Simulation summary

Compound	System	Functional	Remark	Defect-induced initial-state Hf 4f core-level shift for one atom 3.4 Å from the defect center [eV]	Defect-induced initial-state Hf 4f core-level shift for one atom 3.5 Å from the defect center [eV]	Defect-induced initial-state Ti 2p core-level shift for one atom 3.5 Å from the defect center [eV]
monoclinic HfO2(010) between TiN(001) electrodes with 7.5 more O per nm²	Al on Hf's site (3.4 Å into the monoclinic HfO2(010) from the electrode's outer plane; nearest its centre are Al at 0.0 Å, O at 1.8 Å and O at 1.8 Å) in a stack	PBEsol on r²SCAN geometries	atoms' shifts narrowly missed their lab check; one small model of the interface	-0.12	-0.02	-0.01